crystal; symmetry; system; functional; remark; result
In4Bi intermetallic; P-3m1, #164; +2.4% [0001]/[11-20] shear strain; DFT-LDA; -; calculated band gap 0.00 eV
Ti3Fe2Pt intermetallic; P4/mmm, #123; -; PET-OMat-S (machine-learned potential); -; lowest Γ-point phonon frequency excluding acoustic modes (imaginary reported as negative) 58.81 cm-1
neptunium sulfide (NpS); Fm-3m, #225; +2.4% biaxial strain in (001), no Poisson relaxation; GGA-PBEsol; doubtful; strain-induced change in total energy 19.73 meV/atom
MgHg2Hf3Ti3Ag3; Cmm2; -0.5% uniaxial strain along [010]; r²SCAN; -; calculated band gap 0.00 eV